{"compound": "VSnO4", "space_group": "Pmc21", "method": "CHGNet 0.3.0 (machine-learned potential)", "V/N [Å3/atom]": 12.6}
{"compound": "ZrMoCrN3", "space_group": "Imm2", "method": "HSE06", "calculated band-gap energy [eV]": 0.00}
{"compound": "Pb3SnMgTe5", "space_group": "No. 160", "method": "LDA", "directional harmonic mean hole mass ⟨1/mh*⟩⁻¹ [m₀]": 0.127}
{"compound": "CrAu8", "space_group": "I4/mmm", "method": "MACE-MPA-0 (machine-learned potential)", "Voigt–Reuss–Hill shear modulus [GPa]": 24.26, "aggregate Young's modulus Y (VRH) [GPa]": 68.67, "C11 [GPa]": 172.5, "C12 [GPa]": 109.0, "C13 [GPa]": 125.2, "C33 [GPa]": 152.9}